Calculated properties

Calculations on a sulfur-on-phosphorus substitution adjacent to a zinc-on-indium substitution in zinc-blende InP (F-43m) with hybrid DFT (HSE06) (remark: shallow levels aren't counted) yield an only stable charge of 0 e. Calculations on Si on Ga's site next to Si on Ga's site in zinc-blende GaAs (F-43m) with hybrid DFT (HSE06) (remark: shallow levels aren't counted) yield an only stable charge of 2 e. With hybrid DFT (HSE06), we obtain for substitutional nitrogen adjacent to substitutional antimony in c-Si (remark: shallow levels aren't counted) an only stable charge of 0 e. Calculations on a germanium-on-gallium substitution adjacent to a silicon-on-gallium substitution in β-Ga2O3 (C2/m) with hybrid DFT (HSE06) (remark: shallow levels aren't counted) yield an only stable charge of 2 e. With hybrid DFT (HSE06), we obtain for Na on Sn's site next to Y on Sn's site in alpha-SnO (P4/nmm) (remark: shallow levels aren't counted) an only stable charge of 0 e. With hybrid DFT (HSE06), we obtain for Bi on Ge's site next to Ga on Ge's site in diamond-cubic Ge (Fd-3m) (remark: shallow levels aren't counted) an only stable charge of 0 e. With hybrid DFT (HSE06), we obtain for Cl on O's site in wurtzite ZnO (P63mc) (remark: shallow levels aren't counted) an only stable charge of 1 e.